First-principles data

Formula  Symmetry  System  Theory  Result
Li2KSbSe4  I-42m  -  HSE06  calculated minimum direct band gap 2.378 eV
NbLuSr2O6  P21/c  (010)-oriented surface, 11.6 Å thick film  vdW-DF-cx  electron affinity χ 2.35 eV
KReO4  I41/a  neutral O interstitial, 24-atom cell  HSE06  calculated largest energy gap near the Fermi level 4.574 eV; calculated HOMO-LUMO gap 4.574 eV
PtCoFe2La2B4  C222  -  r²SCAN  avg. distance from Pt to its 4 NNs 2.115 Å